fcc Ir Σ5(001) twist GB with Cu solute, solute in place of Ir, solute density per area 2.71 nm⁻²
functional: LAK + Landauer transport
remark: the same calculation in r2SCAN missed its lab check on pure metals' clean boundaries; may not be converged
impurity-induced excess boundary resistance (resistance × area): 0.155 fΩ m²
AR: 0.779 fΩ m²
average reflection probability R: 60.8 %
Landauer G/A: 0.7808 ×10¹⁵ S/m²

Mn at the Σ = 9 (221)[1-10] symmetric tilt grain boundary in bcc Mo, solute in place of Mo, solute density per area 1.12 nm⁻²
functional: PBEsol + Landauer transport
remark: the same calculation in r2SCAN missed its lab check on pure metals' clean boundaries; what a magnetic solute adds depends strongly on the functional; the functionals differ on the solute's moment; may not be converged; its magnetic state is unsure
impurity-induced excess boundary resistance (resistance × area): -0.029 fΩ m²
AR: 0.817 fΩ m²
average reflection probability R: 50.3 %
Landauer G/A: 0.6155 ×10¹⁵ S/m²

Cl substituting for Cu at the Σ5 (310)[001] symmetric tilt grain boundary in θ-CuAl2, with 2.2 solute atoms per square nanometre
functional: r²SCAN + Landauer transport
remark: this method missed its lab check on pure metals' clean boundaries; may include another fault beside the boundary; the solute changed the boundary's structure; may not be converged
impurity-induced excess boundary resistance (resistance × area): 0.727 fΩ m²
AR: 1.23 fΩ m²
average reflection probability R: 53.2 %
Landauer G/A: 0.4324 ×10¹⁵ S/m²

Mo segregated to the Σ3 (111)[1-10] symmetric tilt GB in body-centred cubic W, solute in place of W, solute density per area 2.87 nm⁻²
functional: r²SCAN + Landauer transport
remark: this method missed its lab check on pure metals' clean boundaries; may not be converged
impurity-induced excess boundary resistance (resistance × area): 0 fΩ m²
AR: 1.47 fΩ m²
average reflection probability R: 55.4 %
Landauer G/A: 0.3770 ×10¹⁵ S/m²

substitutional Ru on the Co sublattice at the Σ9 (221)[1-10] symmetric tilt boundary in fluorite CoSi$_{2}$, with 2.36 solute atoms per square nanometre
functional: r²SCAN + Landauer transport
remark: this method missed its lab check on pure metals' clean boundaries; may not be converged
impurity-induced excess boundary resistance (resistance × area): -0.2 fΩ m²
AR: 1.78 fΩ m²
average reflection probability R: 59.1 %
Landauer G/A: 0.3325 ×10¹⁵ S/m²

hydrogen at the Σ27 (115)[1-10] symmetric tilt grain boundary in fcc Cu, interstitial solute, 1.0×10¹⁴ atoms/cm²
functional: PBEsol + Landauer transport
remark: the same calculation in r2SCAN missed its lab check on pure metals' clean boundaries; may depend on the cell's size; may not be converged; the boundary changed form in its last relaxation
impurity-induced excess boundary resistance (resistance × area): 0.022 fΩ m²
AR: 0.144 fΩ m²
average reflection probability R: 14.0 %
Landauer G/A: 0.9741 ×10¹⁵ S/m²

silver on the Ni sublattice at the Σ3 (111)[1-10] symmetric tilt grain boundary in NiAl with the CsCl structure, with 1.76 solute atoms per square nanometre
functional: LAK + Landauer transport
remark: the same calculation in r2SCAN missed its lab check on pure metals' clean boundaries; may not be converged
impurity-induced excess boundary resistance (resistance × area): 0.071 fΩ m²
AR: 0.789 fΩ m²
average reflection probability R: 46.0 %
Landauer G/A: 0.5829 ×10¹⁵ S/m²

Ti substituting for Sc at the Σ11 (113)[1-10] symmetric tilt grain boundary of L1₂ Al$_{3}$Sc, with 1.81 solute atoms per square nanometre
functional: LAK + Landauer transport
remark: the same calculation in r2SCAN missed its lab check on pure metals' clean boundaries; may not be converged
impurity-induced excess boundary resistance (resistance × area): -0.070 fΩ m²
AR: 1.70 fΩ m²
average reflection probability R: 49.3 %
Landauer G/A: 0.2893 ×10¹⁵ S/m²